compound & symmetry & method & remark & E$_{form}$ [eV per atom] \\
\hline
half-Heusler LiMgBi & - & optB88-vdW & - & -0.48 \\
PtCuGe$_{2}$ & Pnnm, no. 58 & PBE & - & -0.17 \\
Tl$_{2}$BrCl & P4/mmm, no. 123 & PBE & - & -1.01 \\
AgNbOH$_{3}$ & P$\bar{1}$, no. 2 & PBE & - & -0.36 \\
InGa$_{2}$P$_{3}$ & P6$_{3}$mc, no. 186 & PBEsol+D3(BJ) & doubtful: it includes the strain energy of another functional's geometry & -0.24 \\
TiSiO$_{4}$ & P2, no. 3 & SCAN & doubtful: it includes the strain energy of another functional's geometry & -3.17 \\
Pb$_{3}$Sn$_{2}$Se$_{5}$ & C2/m, no. 12 & PBEsol & - & -0.49 \\
Sr$_{3}$Hf$_{2}$TiO$_{9}$ & P4/mmm, no. 123 & SCAN & doubtful: it includes the strain energy of another functional's geometry & -3.66 \\
MnFeSn$_{4}$ & I422, no. 97 & PBE & - & 0.01 \\
Na$_{3}$SbAs$_{2}$Cl$_{2}$ & Fmm2, no. 42 & r2SCAN+D3(BJ) & doubtful: it includes the strain energy of another functional's geometry & -0.85 \\
WMoSe$_{2}$Te$_{2}$ & P3m1, no. 156 & MACE-MPA-0 (machine-learned potential) & doubtful: it includes the strain energy of another functional's geometry & -0.38 \\
TiSnSi$_{2}$O$_{8}$ & P3, no. 143 & SevenNet-0 (machine-learned potential) & - & -2.50 \\